DFT results

| crystal | space group | functional | magnetic moment [Bohr magnetons per atom] |
|---|---|---|---|
| BaPbHf2O6 | R3, #146 | r2SCAN | 0.0 |